a-SiO2 (4.1 OH/nm²), (ethylcyclopentadienyl)(pyrrolyl)ruthenium adsorbed on a full inhibitor layer of bis(dimethylamino)dimethylsilane (bound by SiMe2(NMe2)2 + H* → SiC4H12N* + C2H7N; 2.1 per nm²), 1.45 nm² of surface per supercell by transition-state theory on rev-vdW-DF2//r2SCAN+rVV10 (remark: not checked against measurements; one patch of a glass that a learned potential made; the slab has a lower form; with estimated vibrations) → log10 of the rate constant of molecular desorption in s⁻¹ (150 °C) 11.9
clean tungsten (110) surface, (cyclopentadienyl)tris(dimethylamido)hafnium adsorbed on a full inhibitor layer of 1-hexyne (bound by BuCCH → C6H9* + ½ H2; 5.4 per nm²), 1.48 nm² of surface per supercell by transition-state theory on optB88-vdW//r2SCAN+rVV10 (remark: not checked against measurements; with estimated vibrations) → log10 of the rate constant of molecular desorption in s⁻¹ (150 °C) 10.5, log10 of the rate constant of molecular desorption in s⁻¹ (250 °C) 12.1
clean ruthenium (0001) surface, dicarbonyl(cyclopentadienyl)cobalt adsorbed on a full inhibitor layer of butanethiol (bound by BuSH → C4H9S* + ½ H2; 5.7 per nm²), 1.57 nm² of surface per supercell by transition-state theory on optB88-vdW//r2SCAN+rVV10 (remark: not checked against measurements; with estimated vibrations) → log10 of the rate constant of molecular desorption in s⁻¹ (150 °C) 12.3